DFT results

| Formula | Space group | Case | Theory | Remark | Result |
|---|---|---|---|---|---|
| SnI2O6F2 | - | Cl_{O} (site 1 of 3) in a sheet, 1 in 18 | WC | doubtful | computed maximum bandgap in the neighbourhood of the Fermi energy 1.402 eV |
| Ga2TeS | Cm | Ga_{S}^× (site 3 of 3), 36-atom cell, from the pure elements | r2SCAN+D3(BJ) | - | formation enthalpy 3.33 eV |
| CdZnK6H10 | I-42m | - | PET-OMAD-S (machine-learned potential) | - | E_form -0.22 eV per atom |
| VPt4 | I4/m | (110) surface, 13.0 Å film | GGA-PBEsol | - | density of states N(E) averaged over approximately EF ± 0.2 eV 1.250 states/eV per atom |
| TaV2Ru | F-43m | neutral V vacancy (next to 4 Ru and 4 V), 32-atom cell | r²SCAN | - | density of states N(E) averaged over approximately EF ± 0.4 eV 0.899 states/eV per atom |
| RhCoVNb5 | Pmm2 | - | r²SCAN | - | density 8.771 g cm⁻³; mean nearest-neighbour distance 2.571 Å; lattice parameter a 5.050 Å; b lattice parameter 5.065 Å; lattice parameter c 5.013 Å; mean separation ⟨d⟩ between niobium and its 14 closest neighbors 2.931 Å |
| BiInO3 | Pna21 | (010) surface, 5.6 Å film | r2SCAN+D3(BJ) | - | CBM depth below vacuum 2.37 eV |
| (100) HgC4N2H4Br2 surface | C2/m | 6.0 Å film | HSE12s | - | computed Eg^dir 3.272 eV |
| Al2Cu3Ti | P63/mmc | Al_{Cu}^× (11-fold site), 48-atom cell | HSE | - | density of states N(E) averaged over approximately EF ± 0.4 eV 0.349 states/eV per atom |
| (311) Mg2Si surface | Fm-3m | 11.4 Å film | GGA-PBEsol | - | surface energy σ 1.24 J/m² |
| (11-20) Sn2PdPt3La2 surface | P3m1 | 11.5 Å film | r²SCAN | - | mean nearest-neighbour distance 2.782 Å; distance between the top and bottom atomic planes of the slab 9.322 Å; shortest interatomic distance d_min 2.649 Å |
| Na2LiCoH6 | P-3m1 | (11-20) surface, 10.0 Å film | r²SCAN | - | ionisation energy 4.48 eV |
| (110) Pb4SSe2Te surface | P4/mmm | 9.2 Å film | r²SCAN | - | ionisation energy 4.39 eV |
| Al8Mo3 | C2/m | vanadium replacing molybdenum (11-fold site), 1 in 9 | HSEsol+SOC | - | density of states N(E) averaged over approximately EF ± 0.4 eV 0.161 states/eV per atom |
| Sn6AuNi | C2/m | - | HSE | doubtful | density of states N(E) averaged over approximately EF ± 0.4 eV 0.391 states/eV per atom |
| Al3Zr | C2/m | V_{Al}^× (site 1 of 3), 32-atom cell, Al-rich | GGA-PBEsol | doubtful: it relaxed to a cell whose proportions differ from the given one's by over 8% | formation enthalpy 2.06 eV |